DFT results

1. gas-phase silyl group transfer between NbCl5 and SiH2Cl2 producing Nb(SiHCl2)Cl4 and HCl: ωB97X-D3(BJ) length of the reacting Nb–Cl bond in the first reactant 2.30 Å, Mayer bond order in reactant 1 of the Nb–Cl bond involved in the reaction 1.13, Hirshfeld charge of Nb in the first reactant 0.74 e, reacting H-Si bond distance in reactant 2 1.47 Å, second-reactant Mayer bond order for the H–Si bond that undergoes reaction 0.94
2. gas-phase proton-transfer reaction NbCl5 + N2H4 → Nb(NH2NH)Cl4 + HCl: ωB97X-D3(BJ) length of the reacting Nb–Cl bond in the first reactant 2.30 Å, Mayer bond order in reactant 1 of the Nb–Cl bond involved in the reaction 1.13, Hirshfeld charge of Nb in the first reactant 0.74 e, reacting H-N bond distance in reactant 2 1.02 Å, second-reactant Mayer bond order for the H–N bond that undergoes reaction 0.99
3. the transition state of the gas-phase protolysis NbCl5 + H2O2 → Nb(OOH)Cl4 + HCl, singlet path: ωB97X-D3(BJ) interatomic distance R(Nb-Cl) of the cleaving bond 2.71 Å, Mayer bond order for the Nb-Cl bond being cleaved 0.54, interatomic distance R(H-O) of the cleaving bond 1.36 Å, Mayer bond order for the H-O bond being cleaved 0.26, length of the developing niobium–oxygen bond 2.05 Å, Nb–O Mayer bond order (forming bond) 0.77
4. transition state for the gas-phase silylation reaction NbCl5 + SiHCl3 → Nb(SiCl3)Cl4 + HCl, along the singlet reaction coordinate: ωB97X-D3(BJ) interatomic distance R(Nb-Cl) of the cleaving bond 2.71 Å, Mayer bond order for the Nb-Cl bond being cleaved 0.56, interatomic distance R(H-Si) of the cleaving bond 1.81 Å, Mayer bond order for the H-Si bond being cleaved 0.24, length of the developing niobium–silicon bond 2.75 Å, Nb–Si Mayer bond order (forming bond) 0.64
5. activated complex through which NbCl5 and AlH3 exchange ligands in the gas phase to form NbHCl4 and AlH2Cl, S = 0 pathway, step 2 of 2: ωB97X-D3(BJ) interatomic distance R(Nb-Cl) for the bond cleaved during the reaction 2.65 Å, Nb-Cl Mayer bond order (bond broken by the reaction) 0.50, interatomic distance R(Al-H) for the bond cleaved during the reaction 1.89 Å, Al-H Mayer bond order (bond broken by the reaction) 0.22, r_Nb–H (bond formed during the reaction) 1.76 Å, MBO of the Nb–H bond that forms in the reaction 0.71
6. TS of the protolysis NbCl5(g) + HI(g) → NbCl4I(g) + HCl(g), along the singlet reaction coordinate: ωB97X-D3(BJ) interatomic distance R(Nb-Cl) of the cleaving bond 2.53 Å, Mayer bond order for the Nb-Cl bond being cleaved 0.69, interatomic distance R(H-I) of the cleaving bond 1.81 Å, Mayer bond order for the H-I bond being cleaved 0.55, length of the developing niobium–iodine bond 2.94 Å, Nb–I Mayer bond order (forming bond) 0.66
7. an intermediate of the gas-phase ligand exchange NbCl5 + AlH3 → NbHCl4 + AlH2Cl, singlet, with both the old and the new bonds: ωB97X-D3(BJ) interatomic distance R(Nb-Cl) for the bond cleaved during the reaction 2.59 Å, Nb-Cl Mayer bond order (bond broken by the reaction) 0.54, interatomic distance R(Al-H) for the bond cleaved during the reaction 1.72 Å, Al-H Mayer bond order (bond broken by the reaction) 0.36, r_Nb–H (bond formed during the reaction) 1.86 Å, MBO of the Nb–H bond that forms in the reaction 0.55
8. the gas-phase protolysis NbCl5 + CH3OH → Nb(CH3O)Cl4 + HCl: ωB97X-D3(BJ) length of the reacting Nb–Cl bond in the first reactant 2.30 Å, Mayer bond order in reactant 1 of the Nb–Cl bond involved in the reaction 1.13, Hirshfeld charge of Nb in the first reactant 0.74 e, reacting H-O bond distance in reactant 2 0.96 Å, second-reactant Mayer bond order for the H–O bond that undergoes reaction 0.98
9. gas-phase metathesis of NbCl5 with SiH3N(CH3)2 to form Nb(N(CH3)2)Cl4 and SiH3Cl: ωB97X-D3(BJ) length of the reacting Nb–Cl bond in the first reactant 2.30 Å, Mayer bond order in reactant 1 of the Nb–Cl bond involved in the reaction 1.13, Hirshfeld charge of Nb in the first reactant 0.74 e, reacting Si-N bond distance in reactant 2 1.72 Å, second-reactant Mayer bond order for the Si–N bond that undergoes reaction 1.11, Hirshfeld charge on Si in the second reactant 0.34 e
10. product complex for the gas-phase ligand-exchange reaction NbCl5 + AlH3 → NbHCl4 + AlH2Cl, spin multiplicity 1: ωB97X-D3(BJ) interatomic distance R(Nb-Cl) for the bond cleaved during the reaction 4.35 Å, Nb-Cl Mayer bond order (bond broken by the reaction) 0.00, interatomic distance R(Al-H) for the bond cleaved during the reaction 2.68 Å, Al-H Mayer bond order (bond broken by the reaction) 0.00, r_Nb–H (bond formed during the reaction) 1.71 Å, MBO of the Nb–H bond that forms in the reaction 0.92
11. activated complex through which NbCl5 and SiH(CH3)3 exchange ligands in the gas phase to form NbHCl4 and SiCl(CH3)3, along the singlet reaction coordinate: ωB97X-D3(BJ) interatomic distance R(Nb-Cl) of the cleaving bond 2.54 Å, Mayer bond order for the Nb-Cl bond being cleaved 0.63, interatomic distance R(Si-H) of the cleaving bond 1.79 Å, Mayer bond order for the Si-H bond being cleaved 0.26, length of the developing niobium–hydrogen bond 1.77 Å, Nb–H Mayer bond order (forming bond) 0.63
12. gaseous NbCl4⁻, triplet, anion of: niobium tetrachloride: ωB97X-D3(BJ) r(Nb-Cl) (center to ligand) 2.368 Å, smallest chlorine–niobium–chlorine angle 109 °, widest angle at niobium between two Nb–Cl bonds 110 °